Simulation summary

With HSE06 (partly with r2SCAN force constants) + T-matrix and Boltzmann transport, we obtain for interstitial F in zinc-blende GaP [F-43m] (charge -1, no free-carrier scattering, 1e20 defects/cm³) (remark: the same calculation in r2SCAN missed its lab check on dopants that give free carriers; the defect's scattering is probably a little low) an average phonon-defect scattering rate at 0.5 THz of 0.0098 ns⁻¹, an average phonon-defect scattering rate at 1 THz of 0.19 ns⁻¹, an average phonon-defect scattering rate at 1.5 THz of 1.5 ns⁻¹, an average phonon-defect scattering rate at 2 THz of 28 ns⁻¹ and an average phonon-defect scattering rate at 3 THz of 65 ns⁻¹.
With rev-vdW-DF2, we obtain for the band of the Si-N stretch of NH2 bonded to Hf and Si (mixed with the motion of the slab's own bonds; one mode per cell) at the reacting site after the step N-H* + Hf(NEtMe)4 → N-Hf(NEtMe)3* + HNEtMe on β-Si3N4(0001) functionalized with NH2 at 6.0/nm² and NH at 6.0/nm² (1.5 nm² surface cell) (remark: the product may have lower forms) an average interatomic distance in the bonds that stretch of 1.770 angstrom.
Calculations on the gas-phase ion-pair formation e⁻ + Si(vinyl)4 → Si(vinyl)3⁺ + C2H3⁻ + e⁻ with ωB97M-V//ωB97X-D3(BJ) (remark: not checked against measurements) yield a thermochemical reaction threshold ΔE(0 K) of 9.38 eV.
With a collision-limit estimate on ωB97M(2)//PBE0-D3(BJ), we obtain for the gas-phase reaction Hf(SiH3)(OMe)3 → Hf(OMe)3 + SiH3 (remark: not checked against measurements) a log10 of an upper bound on the high-pressure rate constant in s⁻¹ at 200 °C of -11.3, a log10 of an upper bound on the high-pressure rate constant in s⁻¹ at 300 °C of -5.9 and a log10 of an upper bound on the high-pressure rate constant in s⁻¹ at 400 °C of -2.1.